Simulation summary

Formula	Space group	Case	Functional	Surface formation energy [J/m²]
LaPd2Ga3	P6/mmm	(30-31) surface	r2SCAN	1.22
Te3ThTl2	P2_1/m, No. 11	(10-2) surface	r2SCAN+rVV10	0.26
GeHgIn2N4	I-42m, No. 121	(102) surface	r2SCAN	1.44
GaOTi2	P6_3/mmc, No. 194	(10-12) surface	PBEsol	1.68
TiMnAs	P-62m	(11-21) surface	r2SCAN+rVV10	1.63
NiTi3Zn2	P-3m1, No. 164	(01-14) surface	r2SCAN+rVV10	2.19
AsTa3Te3	P6_3/m, No. 176	(21-30) surface	r2SCAN	0.86
In3Rh2Sc3	P-62m, No. 189	(10-10) surface	r2SCAN	1.25
RuTa2	I4/mmm, No. 139	(116) surface	r2SCAN	2.78
Ge2Nb3	P4/mbm, No. 127	(211) surface	r2SCAN	1.73
Cd3HgTe4	P-43m, No. 215	(310) surface	r2SCAN+rVV10	0.44
Cu6Pd	R-3m, No. 166	(10-14) surface	r2SCAN	1.71